compound  system  theory  metastable (−3/−2) level relative to the valence band maximum [eV]  metastable (−3/−2) level's depth below the conduction band minimum [eV]
baddeleyite-type hafnium dioxide  In<sub>Hf</sub>-Sr<sub>Hf</sub> pair  HSE06 hybrid DFT  1.67  4.01